Computed values

crystal & system & method & remark & result \\
\hline
B1 magnesium oxide & H interstitial adjacent to Na incorporated on the Mg sublattice, charge 0, Cs symmetry, local vibrational mode: the highest of 3, mainly a stretch of O-H & DFT-r2SCAN & - & harmonic wavenumber 3616 cm-1; harmonic wavenumber (D in place of the defect's H) 2635 cm-1; harmonic wavenumber (¹⁸O in place of ¹⁶O at an O 0.96 Å from the defect's H) 3604 cm-1 \\
α-cristobalite SiO₂(101) surface with 4.9 single silanol groups per nm² & band of the Hf-O stretch of OH bonded to Hf (one mode per cell) at the reacting site after the step O-Hf(C5H5)(NMe2)(OH)* + H2O → O-Hf(C5H5)(OH)2* + HNMe2 (earlier: HfCp(NMe2)3 binds at O-H and loses NMe2 as HNMe2, then H2O replaces the grafted group's NMe2 with OH, releasing HNMe2), 1.6 nm² surface cell & DFT-PBEsol & such values missed their lab check in r2SCAN+rVV10; the product may have lower forms; less sure, as it couples to atoms that were held & harmonic wavenumber 585 cm-1 \\
Si(100)-(2×1):H with one H bonded to each Si of every dimer & gain peak (mostly the symmetric C-H stretch of CH3 bonded to C) in the infrared difference spectrum (after less before, reacting groups only, field normal to the surface, 20 cm-1 line width) of the step Si-H* + Hf(MeCp)2Me(OMe) → Si-Hf(MeCp)2(OMe)* + CH4, 1.2 nm² surface cell & r2SCAN+rVV10 & the product may have lower forms & harmonic wavenumber 3015 cm-1 \\
hydroxylated alpha-Al₂O₃ (0001) carrying 15.3 × 10¹⁴ bridging OH/cm² & band of the symmetric Mo-O stretch of O bonded to two Al and Mo (mixed with the skeletal bend at Al bonded to six O; bend of OH bonded to two Al; one mode per cell) at the reacting site before the step O-H* + (O)2MoF4* → (O)3MoF3* + HF (earlier: MoF6 binds at O-H and loses F as HF, then the grafted group loses F as HF to another O-H), 1.4 nm² surface cell & r2SCAN+rVV10 & such values missed their lab check in r2SCAN+rVV10 & harmonic wavenumber 817 cm-1 \\
amorphous InGaZnO4 with 6.9 OH per nm² & band of the O-H stretch of hydrogen-bonded OH bonded to Si (one mode per cell) at the reacting site after the step O-Si(SiCl3)Cl2* + H2O → O-Si(SiCl3)Cl(OH)* + HCl (earlier: Si2Cl6 binds at O-H and loses Cl as HCl; SiCl3 = trichlorosilyl), 1.2 nm² cell & DFT-PBEsol & such values missed their lab check in r2SCAN+rVV10; one small patch, and a learned potential made the glass; another conformer than in r2SCAN+rVV10; the product may have lower forms & harmonic wavenumber 2749 cm-1 \\
hydroxylated monoclinic HfO₂(1̄11) slab carrying 2.3 bridging and 2.3 terminal OH groups per square nanometer & band of the symmetric Mo-F stretch of F bonded to Mo (one mode per cell) at the reacting site before the step O-MoF5* + H2O → O-MoF4(OH)* + HF (earlier: MoF6 binds at O-H and loses F as HF), 1.3 nm² surface cell & r2SCAN+rVV10 & such values missed their lab check in r2SCAN+rVV10; other bonds also changed, which the equation doesn't show & harmonic wavenumber 697 cm-1; harmonic wavenumber with D in place of H 696 cm-1 \\
bare Ru(0001) & band of the symmetric Ru-Si stretch of Si bonded to two C and three Ru (mixed with the motion of the slab's own bonds; one mode per cell) at the reacting site after the step SiMe3* → SiMe2* + Me* (earlier: SiMe3(NMe2) dissociates at its bond to NMe2), 1.0 nm² cell & DFT-PBEsol & such values missed their lab check in r2SCAN+rVV10; the product may have lower forms & harmonic wavenumber 332 cm-1 \\
β-Si3N4(0001) with 6.0 OH and 6.0 NH per nm² & band of the bend of OH bonded to Si (mixed with the antisymmetric Si-N stretch of NH bonded to two Si; Si-O stretch of OH bonded to Si; the higher in wavenumber of 2 such; one mode per cell) at the reacting site after the step O-H* + HfCl4 → O-HfCl3* + HCl, 1.5 nm² cell & HSE06-D3(BJ) & such values missed their lab check in r2SCAN+rVV10; the product may have lower forms & harmonic wavenumber 982 cm-1 \\